Relaxed structures from a DFT study of Pd at the coincidence interface of Rh(111) with β-Si3N4(0001)

They can include metastable forms and reference structures, such as a clean host or a free molecule. Learned potentials proposed many of the starting structures, and made any amorphous part.

A periodic cell (N96PdRh124Si72), relaxed in r2SCAN with the first 67 atoms held:
293
Lattice="13.4368 0 0 -6.7184 11.6366 0 0 0 22.7301" pbc="T T T"
Rh 10.272 2.327 1.402
Rh 6.217 4.758 1.366
Rh -0.51 6.887 1.366
Rh 3.595 9.337 1.402
Rh -5.709 11.634 1.366
Rh -0.433 11.614 1.402
Rh -0.466 2.345 1.535
Rh 4.921 2.306 1.535
Rh 8.904 4.659 1.485
Rh 2.261 6.991 1.535
Rh -1.768 9.264 1.485
Rh 6.298 9.356 1.485
Rh 11.728 0.051 1.618
Rh 7.529 2.377 1.618
Rh 0.896 9.215 1.618
Rh 3.647 0.031 1.661
Rh 8.957 0.002 1.681
Rh 2.267 2.318 1.717
Rh -1.8 4.586 1.661
Rh 0.871 4.637 1.717
Rh 3.578 4.687 1.717
Rh -3.114 6.835 1.651
Rh 4.869 7.025 1.661
Rh 7.474 7.039 1.651
Rh -4.362 9.404 1.651
N 11.208 1.064 20.898
N 2.041 1.397 20.892
N 6.912 1.42 20.898
N 4.489 4.951 20.892
N 0.186 5.294 20.892
N 8.804 5.269 20.897
N -2.246 8.872 20.897
N 6.876 9.138 20.897
N 2.033 9.158 20.898
Si 5.164 1.6 20.961
Si -1.199 2.488 20.961
Si 9.484 3.67 20.998
Si -1.53 5.523 21.014
Si 5.545 6.323 21.014
Si 2.751 7.554 20.961
Si 5.152 9.348 20.998
Si -1.201 10.26 20.998
Si -4.018 11.432 21.014
N -2.229 3.908 21.07
N 4.496 7.736 21.07
N -2.269 11.634 21.07
N 2.239 3.881 22.198
N 8.957 0.002 22.286
Si 10.708 0.246 22.33
Si 7.87 1.396 22.33
Si 1.521 2.25 22.301
N -0.155 2.424 22.279
N 4.697 2.535 22.279
Si 4.01 4.075 22.301
Si 1.185 5.318 22.301
N 2.175 6.682 22.279
N -4.48 7.76 22.282
Si 1.574 10 22.33
N 9.006 2.753 22.417
Si 8.342 6.039 22.371
N 6.59 6.101 22.415
N -1.86 6.539 22.415
Si -2.683 8.087 22.371
Si 7.775 9.152 22.371
N 4.597 10.22 22.417
N -0.169 10.305 22.417
N -4.733 10.638 22.415
Rh 6.289 1.534 3.691
Rh 11.62 1.551 3.688
Rh 8.93 6.184 3.749
Rh -3.099 8.52 3.746
Rh 2.254 8.558 3.692
Rh 7.611 8.571 3.749
Rh 0.884 1.531 3.761
Rh 3.631 1.553 3.82
Rh 8.959 1.563 3.795
Rh -0.467 3.839 3.827
Rh 4.952 3.881 3.764
Rh 7.604 3.886 3.81
Rh 10.302 3.858 3.805
Rh -1.778 6.191 3.789
Rh 0.886 6.226 3.76
Rh 3.563 6.246 3.827
Rh 6.256 6.203 3.792
Rh -0.447 8.52 3.806
Rh 4.913 8.55 3.797
Rh -4.471 10.878 3.791
Rh -1.768 10.868 3.799
Rh 0.889 10.855 3.797
Rh 3.598 10.858 3.801
Rh 6.286 10.865 3.808
Rh 2.241 3.878 3.873
Rh 2.229 0.788 5.947
Rh -4.474 7.758 5.877
Rh 4.96 0.785 5.975
Rh 7.631 0.788 5.955
Rh 10.316 0.765 5.956
Rh 12.98 0.779 5.978
Rh 0.878 3.105 6.009
Rh 3.593 3.085 6.004
Rh 6.284 3.089 5.991
Rh 8.974 3.116 5.989
Rh 11.649 3.075 5.989
Rh -3.135 5.433 5.963
Rh -0.423 5.439 5.952
Rh 2.259 5.447 6.01
Rh 4.929 5.413 5.954
Rh 7.614 5.43 5.96
Rh -1.778 7.749 5.963
Rh 0.91 7.768 5.978
Rh 3.57 7.774 5.989
Rh 6.28 7.764 5.962
Rh -5.815 10.093 5.969
Rh -3.126 10.075 5.958
Rh -0.453 10.085 5.987
Rh 2.229 10.082 5.957
Rh 4.937 10.075 5.992
Rh 0.885 0.01 8.137
Rh 3.557 0.02 8.08
Rh 8.972 0.003 8.134
Rh 6.29 4.636 8.139
Rh -1.742 4.667 8.1
Rh 4.926 6.944 8.098
Rh -3.169 7.005 8.131
Rh -0.423 6.997 8.133
Rh 7.658 7.005 8.128
Rh -4.469 9.261 8.128
Rh 6.285 0.043 8.152
Rh 2.233 2.32 8.161
Rh 4.965 2.349 8.205
Rh 10.35 2.309 8.156
Rh 7.673 2.375 8.196
Rh 3.602 4.639 8.166
Rh 0.908 4.663 8.16
Rh 9.004 4.674 8.179
Rh -1.817 9.33 8.176
Rh 0.85 9.318 8.185
Rh 3.554 9.289 8.156
Rh 6.274 9.27 8.18
Rh 4.955 11.586 8.192
Rh -0.416 2.322 8.273
Rh 2.234 6.966 8.267
Rh 6.346 6.208 10.185
Rh -1.817 6.271 10.184
Rh -4.512 10.796 10.18
Rh 9.03 1.561 10.328
Rh 10.485 3.847 10.296
Rh 2.237 3.885 10.294
Rh 4.816 8.406 10.297
Rh 3.578 10.813 10.329
Rh 0.885 10.901 10.318
Rh -1.827 11.004 10.282
Rh 11.656 1.409 10.366
Rh 6.431 1.624 10.367
Pd 3.628 1.7 10.441
Rh -0.501 8.582 10.427
Rh 2.123 8.607 10.36
Rh 6.276 10.782 10.444
Rh 0.945 1.459 10.531
Rh -0.284 3.816 10.526
Rh 7.697 3.921 10.471
Rh 5.008 3.977 10.509
Rh 3.47 6.096 10.521
Rh 0.812 6.208 10.502
Rh 9 6.213 10.456
Rh 7.603 8.5 10.474
Rh -3.144 8.558 10.474
N 1.961 1.321 12.338
Si 9.308 3.688 12.33
N 4.482 4.995 12.274
N 0.139 5.268 12.276
N 8.623 5.271 12.278
Si -1.584 5.561 12.316
Si 5.591 6.348 12.313
N -2.199 8.735 12.304
N 6.97 9.274 12.29
Si 5.26 9.487 12.328
Si -1.162 10.104 12.329
Si -4.052 11.384 12.323
N 11.233 1.214 12.393
N 6.781 1.352 12.392
Si 5.1 1.562 12.365
Si -1.201 2.588 12.383
N 11.071 3.954 12.386
Si 2.821 7.498 12.369
N 4.591 7.828 12.383
N 2.136 9.054 12.389
N -2.262 11.524 12.363
N 2.225 3.866 13.591
N 2.238 11.632 13.618
Si 10.697 0.244 13.679
Si 7.88 1.381 13.682
Si 1.521 2.268 13.7
Si 3.95 4.085 13.674
Si 1.185 5.261 13.678
Si 8.22 6.161 13.708
N 8.946 7.748 13.668
Si -2.754 7.927 13.72
Si 7.94 9.176 13.717
Si 1.568 10.007 13.673
N -0.184 10.158 13.748
N -0.201 2.534 13.794
N 4.63 2.474 13.759
N 8.873 2.828 13.757
N 6.504 6.34 13.781
N -2.041 6.352 13.785
N 2.252 6.648 13.77
N 4.73 10.293 13.754
N -4.471 10.563 13.792
N 4.475 4.907 15.147
N 4.483 0.001 15.154
N 11.189 1.045 15.174
N 1.994 1.413 15.166
N 6.929 1.418 15.169
Si 5.186 1.612 15.182
Si -1.218 2.463 15.2
Si 9.423 3.688 15.18
N 11.175 3.877 15.166
N 0.215 5.312 15.152
N 8.712 5.295 15.16
Si -1.537 5.48 15.197
Si 5.497 6.341 15.192
Si 2.716 7.568 15.184
N 4.465 7.767 15.153
N -2.238 8.786 15.168
N 2.01 9.172 15.165
N 6.937 9.188 15.165
Si 5.188 9.38 15.177
Si -1.199 10.207 15.176
Si -3.986 11.45 15.198
N 8.951 -0.001 16.593
Si 10.697 0.192 16.601
Si 7.911 1.415 16.6
Si 1.521 2.268 16.604
N -0.23 2.447 16.63
N 4.708 2.467 16.619
N 8.932 2.85 16.628
N 2.231 3.878 16.583
Si 3.981 4.07 16.594
Si 1.192 5.299 16.596
Si 8.24 6.149 16.605
N -2.011 6.343 16.637
N 6.486 6.322 16.631
N 2.22 6.727 16.622
N 8.952 7.757 16.606
Si -2.736 7.949 16.611
Si 7.914 9.177 16.609
Si 1.526 10.027 16.597
N -0.227 10.197 16.624
N 4.71 10.226 16.626
N -4.494 10.606 16.639
N 11.206 1.027 18.048
N 1.996 1.408 18.046
N 6.937 1.439 18.047
N 4.493 4.908 18.039
N 0.214 5.322 18.042
N 8.717 5.29 18.048
N 1.996 9.172 18.044
N 4.473 0 18.087
Si 5.183 1.609 18.061
Si -1.208 2.462 18.068
Si 9.444 3.688 18.075
N 11.19 3.882 18.091
Si -1.538 5.494 18.088
Si 5.518 6.339 18.085
Si 2.727 7.569 18.061
N 4.477 7.758 18.086
N -2.228 8.79 18.052
N 6.933 9.196 18.052
Si 5.182 9.367 18.074
Si -1.204 10.221 18.074
Si -3.995 11.442 18.088
N 8.955 0.001 19.509
Si 10.703 0.183 19.482
Si 7.922 1.424 19.48
Si 1.521 2.269 19.479
N -0.228 2.453 19.497
N 4.706 2.46 19.494
N 8.958 2.844 19.525
N 2.237 3.881 19.492
Si 3.99 4.067 19.476
Si 1.199 5.306 19.476
Si 8.255 6.145 19.492
N 6.506 6.318 19.532
N -2.01 6.359 19.535
N 2.233 6.729 19.494
N 8.955 7.759 19.515
Si -2.735 7.96 19.494
Si 7.908 9.171 19.493
Si 1.521 10.031 19.48
N -0.227 10.22 19.523
N 4.696 10.212 19.525
N -4.504 10.599 19.535

A periodic cell (N96PdRh124Si72), relaxed in r2SCAN with the first 67 atoms held:
293
Lattice="13.4368 0 0 -6.7184 11.6366 0 0 0 22.7301" pbc="T T T"
Rh 10.272 2.327 1.402
Rh 6.217 4.758 1.366
Rh -0.51 6.887 1.366
Rh 3.595 9.337 1.402
Rh -5.709 11.634 1.366
Rh -0.433 11.614 1.402
Rh -0.466 2.345 1.535
Rh 4.921 2.306 1.535
Rh 8.904 4.659 1.485
Rh 2.261 6.991 1.535
Rh -1.768 9.264 1.485
Rh 6.298 9.356 1.485
Rh 11.728 0.051 1.618
Rh 7.529 2.377 1.618
Rh 0.896 9.215 1.618
Rh 3.647 0.031 1.661
Rh 8.957 0.002 1.681
Rh 2.267 2.318 1.717
Rh -1.8 4.586 1.661
Rh 0.871 4.637 1.717
Rh 3.578 4.687 1.717
Rh -3.114 6.835 1.651
Rh 4.869 7.025 1.661
Rh 7.474 7.039 1.651
Rh -4.362 9.404 1.651
N 11.208 1.064 20.898
N 2.041 1.397 20.892
N 6.912 1.42 20.898
N 4.489 4.951 20.892
N 0.186 5.294 20.892
N 8.804 5.269 20.897
N -2.246 8.872 20.897
N 6.876 9.138 20.897
N 2.033 9.158 20.898
Si 5.164 1.6 20.961
Si -1.199 2.488 20.961
Si 9.484 3.67 20.998
Si -1.53 5.523 21.014
Si 5.545 6.323 21.014
Si 2.751 7.554 20.961
Si 5.152 9.348 20.998
Si -1.201 10.26 20.998
Si -4.018 11.432 21.014
N -2.229 3.908 21.07
N 4.496 7.736 21.07
N -2.269 11.634 21.07
N 2.239 3.881 22.198
N 8.957 0.002 22.286
Si 10.708 0.246 22.33
Si 7.87 1.396 22.33
Si 1.521 2.25 22.301
N -0.155 2.424 22.279
N 4.697 2.535 22.279
Si 4.01 4.075 22.301
Si 1.185 5.318 22.301
N 2.175 6.682 22.279
N -4.48 7.76 22.282
Si 1.574 10 22.33
N 9.006 2.753 22.417
Si 8.342 6.039 22.371
N 6.59 6.101 22.415
N -1.86 6.539 22.415
Si -2.683 8.087 22.371
Si 7.775 9.152 22.371
N 4.597 10.22 22.417
N -0.169 10.305 22.417
N -4.733 10.638 22.415
Rh 6.285 1.539 3.696
Rh 11.618 1.553 3.689
Rh 8.927 6.186 3.75
Rh 2.251 8.558 3.696
Rh 7.607 8.573 3.75
Rh 0.882 1.533 3.762
Rh 3.627 1.555 3.823
Rh 8.956 1.566 3.796
Rh -0.47 3.84 3.827
Rh 4.949 3.881 3.763
Rh 7.604 3.891 3.806
Rh 10.296 3.86 3.804
Rh -1.782 6.194 3.791
Rh 0.881 6.228 3.759
Rh 3.559 6.246 3.825
Rh 6.252 6.205 3.796
Rh -3.107 8.519 3.753
Rh -0.453 8.523 3.805
Rh 4.91 8.553 3.795
Rh -4.474 10.88 3.791
Rh -1.772 10.87 3.799
Rh 0.883 10.856 3.794
Rh 3.594 10.861 3.801
Rh 6.283 10.866 3.808
Rh 2.239 3.879 3.875
Rh -4.481 7.761 5.883
Rh 2.223 0.79 5.95
Rh 4.953 0.789 5.981
Rh 7.62 0.791 5.954
Rh 10.307 0.767 5.957
Rh 12.972 0.782 5.977
Rh 0.873 3.107 6.011
Rh 3.592 3.084 6.012
Rh 6.275 3.091 5.986
Rh 8.965 3.117 5.993
Rh 11.64 3.077 5.989
Rh -0.43 5.44 5.952
Rh 2.251 5.45 6.009
Rh 4.921 5.414 5.955
Rh 7.603 5.431 5.971
Rh 10.294 5.434 5.965
Rh -1.785 7.755 5.963
Rh 0.902 7.771 5.978
Rh 3.558 7.781 5.982
Rh 6.272 7.766 5.964
Rh -5.821 10.096 5.971
Rh -3.131 10.083 5.961
Rh -0.461 10.089 5.989
Rh 2.22 10.088 5.955
Rh 4.93 10.077 5.991
Rh 0.873 0.012 8.131
Rh 3.555 0.03 8.092
Rh 8.957 0.004 8.132
Rh 6.274 4.633 8.121
Rh -1.752 4.668 8.097
Rh -3.174 7.006 8.134
Rh -0.432 6.998 8.132
Rh 4.906 6.952 8.085
Rh 7.653 7.008 8.119
Rh -4.479 9.267 8.135
Rh 6.272 0.048 8.154
Rh 2.227 2.326 8.164
Rh 10.339 2.309 8.156
Rh 7.652 2.375 8.198
Rh 3.594 4.648 8.161
Rh 0.9 4.667 8.16
Rh 8.991 4.677 8.187
Rh -1.825 9.334 8.177
Rh 0.837 9.32 8.189
Rh 3.543 9.293 8.153
Rh 6.264 9.266 8.186
Rh 4.946 11.587 8.188
Rh -0.428 2.324 8.271
Rh 4.921 2.348 8.277
Rh 2.224 6.969 8.269
Rh -1.821 6.271 10.184
Rh -4.511 10.813 10.181
Rh 9.006 1.554 10.326
Rh 10.478 3.844 10.297
Rh 2.24 3.876 10.293
Pd 6.351 6.214 10.253
Rh 4.803 8.415 10.294
Rh 3.563 10.819 10.323
Rh 0.866 10.9 10.323
Rh -1.843 11.022 10.294
Rh 11.643 1.408 10.362
Rh 6.4 1.623 10.367
Rh -0.509 8.581 10.437
Rh 2.114 8.611 10.361
Rh 6.262 10.785 10.439
Rh 0.932 1.471 10.514
Rh 3.549 1.704 10.515
Rh -0.294 3.826 10.514
Rh 4.959 3.935 10.495
Rh 7.708 3.897 10.456
Rh 3.447 6.108 10.508
Rh 0.803 6.214 10.507
Rh 9.023 6.205 10.462
Rh 7.626 8.534 10.456
Rh -3.147 8.563 10.468
N 2.08 1.365 12.282
Si 9.311 3.691 12.33
N 4.493 4.992 12.281
N 0.143 5.27 12.279
N 8.634 5.277 12.286
Si -1.579 5.555 12.316
Si 5.571 6.35 12.347
N -2.182 8.721 12.295
N 6.973 9.261 12.292
Si 5.267 9.485 12.325
Si -1.139 10.09 12.328
Si -4.023 11.367 12.317
N 11.236 1.21 12.39
N 6.769 1.368 12.392
Si 5.079 1.554 12.371
Si -1.189 2.578 12.369
N 11.079 3.947 12.384
Si 2.817 7.499 12.366
N 4.588 7.828 12.385
N 2.141 9.058 12.389
N -2.241 11.497 12.383
N 8.957 -0.001 13.615
N 2.239 3.877 13.589
Si 10.699 0.242 13.675
Si 7.876 1.385 13.677
Si 1.559 2.277 13.679
Si 3.965 4.088 13.679
Si 1.191 5.266 13.678
Si 8.232 6.165 13.712
N 8.956 7.753 13.669
Si -2.743 7.923 13.716
Si 7.942 9.176 13.715
Si 1.577 10.007 13.676
N -0.173 2.507 13.772
N 4.631 2.473 13.772
N 8.877 2.828 13.755
N -2.036 6.347 13.785
N 6.513 6.346 13.789
N 2.255 6.652 13.771
N -0.173 10.15 13.753
N 4.733 10.291 13.751
N -4.482 10.576 13.785
N 11.198 1.042 15.168
N 2.008 1.416 15.152
N 6.933 1.418 15.169
Si 5.192 1.612 15.187
Si -1.2 2.453 15.186
Si 9.433 3.684 15.177
N 11.19 3.868 15.156
N 4.486 4.909 15.153
N 0.222 5.308 15.152
N 8.722 5.294 15.163
Si -1.53 5.476 15.195
Si 5.505 6.343 15.202
Si 2.722 7.569 15.185
N 4.472 7.767 15.156
N -2.232 8.786 15.165
N 2.021 9.175 15.168
N 6.941 9.188 15.165
Si 5.192 9.381 15.176
Si -1.192 10.205 15.176
Si -3.98 11.451 15.195
N -2.229 11.635 15.156
N 8.957 0 16.591
Si 10.703 0.192 16.598
Si 7.917 1.416 16.599
Si 1.529 2.268 16.596
N -0.221 2.442 16.622
N 4.712 2.466 16.623
N 8.94 2.85 16.626
N 2.238 3.878 16.58
Si 3.987 4.069 16.596
Si 1.198 5.298 16.595
Si 8.248 6.148 16.608
N -2.006 6.341 16.634
N 6.494 6.323 16.637
N 2.224 6.727 16.622
N -4.48 7.757 16.606
Si -2.731 7.947 16.608
Si 7.918 9.177 16.608
Si 1.532 10.028 16.598
N -0.222 10.196 16.625
N 4.715 10.226 16.625
N -4.491 10.608 16.635
N 11.211 1.026 18.045
N 2 1.409 18.041
N 6.941 1.439 18.046
N 4.497 4.908 18.041
N 0.218 5.321 18.041
N 2 9.172 18.045
Si 5.188 1.608 18.063
Si -1.203 2.461 18.062
Si 9.45 3.687 18.074
N -2.241 3.881 18.087
N 8.722 5.289 18.05
Si -1.534 5.493 18.087
Si 5.522 6.339 18.088
Si 2.73 7.569 18.062
N 4.48 7.758 18.087
N -2.224 8.789 18.05
N 6.936 9.196 18.05
Si 5.185 9.367 18.074
Si -1.2 10.22 18.073
Si -3.991 11.442 18.087
N -2.242 11.635 18.087
N 8.957 0.001 19.509
Si 10.706 0.184 19.481
Si 7.925 1.424 19.481
Si 1.523 2.268 19.476
N -0.226 2.452 19.494
N 4.707 2.459 19.494
N 8.961 2.844 19.524
N 2.238 3.88 19.49
Si 3.991 4.066 19.477
Si 1.2 5.305 19.477
Si 8.258 6.145 19.493
N 6.508 6.319 19.533
N -2.008 6.358 19.533
N 2.234 6.728 19.494
N -4.48 7.759 19.514
Si -2.733 7.96 19.493
Si 7.909 9.171 19.493
Si 1.523 10.032 19.48
N -0.225 10.22 19.524
N 4.698 10.213 19.524
N -4.503 10.6 19.533

A periodic cell (N96PdRh124Si72), relaxed in r2SCAN with the first 67 atoms held:
293
Lattice="13.4368 0 0 -6.7184 11.6366 0 0 0 22.7301" pbc="T T T"
Rh 10.272 2.327 1.402
Rh 6.217 4.758 1.366
Rh -0.51 6.887 1.366
Rh 3.595 9.337 1.402
Rh -5.709 11.634 1.366
Rh -0.433 11.614 1.402
Rh -0.466 2.345 1.535
Rh 4.921 2.306 1.535
Rh 8.904 4.659 1.485
Rh 2.261 6.991 1.535
Rh -1.768 9.264 1.485
Rh 6.298 9.356 1.485
Rh 11.728 0.051 1.618
Rh 7.529 2.377 1.618
Rh 0.896 9.215 1.618
Rh 3.647 0.031 1.661
Rh 8.957 0.002 1.681
Rh 2.267 2.318 1.717
Rh -1.8 4.586 1.661
Rh 0.871 4.637 1.717
Rh 3.578 4.687 1.717
Rh -3.114 6.835 1.651
Rh 4.869 7.025 1.661
Rh 7.474 7.039 1.651
Rh -4.362 9.404 1.651
N 11.208 1.064 20.898
N 2.041 1.397 20.892
N 6.912 1.42 20.898
N 4.489 4.951 20.892
N 0.186 5.294 20.892
N 8.804 5.269 20.897
N -2.246 8.872 20.897
N 6.876 9.138 20.897
N 2.033 9.158 20.898
Si 5.164 1.6 20.961
Si -1.199 2.488 20.961
Si 9.484 3.67 20.998
Si -1.53 5.523 21.014
Si 5.545 6.323 21.014
Si 2.751 7.554 20.961
Si 5.152 9.348 20.998
Si -1.201 10.26 20.998
Si -4.018 11.432 21.014
N -2.229 3.908 21.07
N 4.496 7.736 21.07
N -2.269 11.634 21.07
N 2.239 3.881 22.198
N 8.957 0.002 22.286
Si 10.708 0.246 22.33
Si 7.87 1.396 22.33
Si 1.521 2.25 22.301
N -0.155 2.424 22.279
N 4.697 2.535 22.279
Si 4.01 4.075 22.301
Si 1.185 5.318 22.301
N 2.175 6.682 22.279
N -4.48 7.76 22.282
Si 1.574 10 22.33
N 9.006 2.753 22.417
Si 8.342 6.039 22.371
N 6.59 6.101 22.415
N -1.86 6.539 22.415
Si -2.683 8.087 22.371
Si 7.775 9.152 22.371
N 4.597 10.22 22.417
N -0.169 10.305 22.417
N -4.733 10.638 22.415
Rh 6.285 1.536 3.692
Rh 11.617 1.553 3.687
Rh -3.105 8.522 3.75
Rh 2.25 8.561 3.693
Rh 0.883 1.532 3.762
Rh 3.629 1.556 3.824
Rh 8.955 1.567 3.796
Rh -0.47 3.837 3.826
Rh 4.949 3.881 3.764
Rh 7.603 3.891 3.807
Rh 10.297 3.861 3.803
Rh -1.781 6.195 3.792
Rh 0.881 6.228 3.758
Rh 3.559 6.247 3.825
Rh 6.253 6.205 3.793
Rh 8.927 6.186 3.75
Rh -0.452 8.524 3.804
Rh 4.909 8.552 3.797
Rh 7.608 8.573 3.75
Rh -4.473 10.88 3.791
Rh -1.772 10.872 3.804
Rh 0.883 10.857 3.797
Rh 3.593 10.861 3.802
Rh 6.284 10.867 3.808
Rh 2.241 3.879 3.875
Rh 2.224 0.793 5.95
Rh -0.43 5.426 5.936
Rh -4.48 7.762 5.885
Rh -1.797 7.76 5.948
Rh 4.954 0.791 5.984
Rh 7.62 0.793 5.954
Rh 10.309 0.77 5.955
Rh 12.973 0.783 5.977
Rh 0.875 3.106 6.013
Rh 3.593 3.087 6.014
Rh 6.277 3.093 5.984
Rh 8.965 3.119 5.993
Rh 11.642 3.077 5.99
Rh -3.138 5.437 5.97
Rh 4.923 5.414 5.952
Rh 7.605 5.43 5.966
Rh 2.247 5.453 6.014
Rh 0.913 7.776 5.956
Rh 3.565 7.779 5.989
Rh 6.275 7.767 5.959
Rh -5.82 10.098 5.969
Rh -3.134 10.085 5.967
Rh -0.461 10.085 5.996
Rh 2.224 10.088 5.956
Rh 4.932 10.079 5.991
Rh 0.874 0.013 8.132
Rh 3.553 0.036 8.096
Rh 8.962 0.011 8.134
Rh 6.276 4.633 8.138
Rh -1.756 4.658 8.099
Rh 4.925 6.949 8.096
Rh -3.187 7.008 8.139
Pd -0.419 7.015 8.142
Rh 7.649 7.012 8.127
Rh -4.48 9.269 8.135
Rh 6.274 0.054 8.157
Rh 2.229 2.327 8.17
Rh 10.338 2.311 8.158
Rh 7.652 2.378 8.197
Rh 3.593 4.649 8.161
Rh 0.911 4.658 8.162
Rh 8.993 4.678 8.183
Rh 3.548 9.296 8.155
Rh 6.267 9.276 8.181
Rh -1.831 9.353 8.184
Rh 0.852 9.351 8.192
Rh 4.947 11.59 8.19
Rh -0.426 2.323 8.272
Rh 4.924 2.349 8.275
Rh 2.26 6.971 8.266
Rh 6.339 6.209 10.185
Rh -1.811 6.275 10.198
Rh -4.517 10.813 10.182
Rh 9.006 1.568 10.333
Rh 10.472 3.848 10.296
Rh 2.244 3.885 10.299
Rh 4.812 8.412 10.296
Rh 3.567 10.822 10.331
Rh 0.871 10.913 10.324
Rh -1.845 11.033 10.297
Rh 11.64 1.411 10.364
Rh 6.4 1.631 10.369
Rh 2.112 8.613 10.356
Rh 6.264 10.789 10.441
Rh 0.931 1.474 10.517
Rh 3.549 1.711 10.52
Rh -0.295 3.843 10.513
Rh 7.686 3.927 10.474
Rh 4.98 3.953 10.511
Rh 3.472 6.104 10.51
Rh 8.989 6.217 10.463
Rh 7.596 8.508 10.475
Rh -3.153 8.565 10.463
Rh -0.509 8.591 10.475
Rh 0.813 6.226 10.558
N 2.081 1.361 12.282
Si 9.31 3.678 12.328
N 4.493 4.991 12.279
N 0.136 5.262 12.289
N 8.623 5.263 12.281
Si -1.588 5.55 12.318
Si 5.594 6.345 12.314
N -2.19 8.716 12.294
N 6.966 9.264 12.294
Si 5.258 9.481 12.328
Si -1.141 10.083 12.328
Si -4.023 11.362 12.318
N 11.233 1.208 12.39
N 6.768 1.358 12.392
Si 5.078 1.55 12.372
Si -1.189 2.574 12.367
N 11.076 3.941 12.383
Si 2.815 7.492 12.365
N 4.588 7.821 12.38
N 2.144 9.055 12.386
N -2.242 11.492 12.385
N 2.238 3.874 13.588
N 2.237 11.631 13.615
Si 10.696 0.239 13.676
Si 7.874 1.379 13.679
Si 1.559 2.273 13.679
Si 3.965 4.086 13.678
Si 1.191 5.261 13.683
Si 8.225 6.157 13.709
N 8.95 7.747 13.666
Si -2.749 7.919 13.716
Si 7.939 9.171 13.716
Si 1.576 10.002 13.675
N -0.174 2.504 13.771
N 4.631 2.47 13.772
N 8.875 2.822 13.757
N -2.041 6.343 13.786
N 6.509 6.342 13.782
N 2.254 6.649 13.773
N -0.175 10.144 13.753
N 4.729 10.289 13.754
N -4.484 10.571 13.786
N 11.196 1.04 15.168
N 2.007 1.413 15.152
N 6.932 1.414 15.17
Si 5.19 1.609 15.187
Si -1.202 2.45 15.185
Si 9.432 3.681 15.177
N 11.188 3.865 15.156
N 4.484 4.906 15.15
N 0.22 5.305 15.154
N 8.719 5.29 15.16
Si -1.533 5.473 15.197
Si 5.504 6.341 15.194
Si 2.722 7.566 15.186
N 4.47 7.765 15.154
N -2.236 8.783 15.163
N 2.02 9.171 15.168
N 6.94 9.186 15.165
Si 5.19 9.378 15.177
Si -1.194 10.201 15.176
Si -3.981 11.448 15.195
N -2.231 11.632 15.156
Si 10.702 0.19 16.599
Si 7.916 1.413 16.6
Si 1.528 2.266 16.595
N -0.222 2.44 16.621
N 4.711 2.465 16.622
N 8.939 2.848 16.627
N 2.237 3.877 16.58
Si 3.987 4.068 16.595
Si 1.197 5.296 16.597
Si 8.245 6.146 16.605
N -2.008 6.339 16.635
N 6.492 6.321 16.632
N 2.223 6.725 16.623
N 8.955 7.755 16.605
Si -2.733 7.945 16.608
Si 7.917 9.175 16.609
Si 1.531 10.026 16.598
N -0.223 10.193 16.624
N 4.714 10.224 16.625
N -4.492 10.606 16.635
N 2.237 11.634 16.591
N 11.21 1.025 18.045
N 2 1.407 18.041
N 6.94 1.438 18.047
N 4.496 4.907 18.04
N 0.217 5.319 18.042
N 8.72 5.288 18.049
N -2.225 8.787 18.05
N 2 9.171 18.045
Si 5.187 1.607 18.063
Si -1.203 2.459 18.062
Si 9.449 3.686 18.074
N 11.195 3.88 18.087
Si -1.535 5.492 18.087
Si 5.522 6.338 18.085
Si 2.73 7.568 18.062
N 4.479 7.756 18.086
N 6.936 9.195 18.051
Si 5.184 9.366 18.074
Si -1.201 10.219 18.073
Si -3.992 11.441 18.087
N -2.243 11.634 18.087
N 8.957 0 19.509
Si 10.706 0.183 19.481
Si 7.924 1.424 19.481
Si 1.523 2.268 19.476
N -0.227 2.452 19.494
N 4.707 2.459 19.494
N 8.961 2.844 19.525
N 2.238 3.88 19.49
Si 3.992 4.066 19.477
Si 1.2 5.305 19.477
Si 8.257 6.145 19.492
N 6.507 6.318 19.532
N -2.009 6.357 19.533
N 2.234 6.728 19.495
N -4.48 7.758 19.514
Si -2.733 7.959 19.493
Si 7.909 9.171 19.493
Si 1.522 10.031 19.48
N -0.226 10.219 19.523
N 4.698 10.212 19.524
N -4.503 10.599 19.534
